When the (10-11) face of BaPd2 (P6/mmm) is calculated with DFT-PBE, the γ_surf is 0.70 J m⁻².